{"compound": "tetragonal BaO2", "space_group": "I4/mmm", "system": "(110) surface plane, 10.7 Å thin film", "method": "DFT (PBEsol)", "surface energy [J/m²]": 0.44}